Simulation summary

formula	space group	system	functional	remark	substitutional energy [eV]
AsOF	P21/c	P substituting for As, 1 in 8	MACE-MPA-0+D3(BJ) (machine-learned potential)	doubtful: it relaxed to a cell whose proportions differ from the given one's by over 8%	-1.0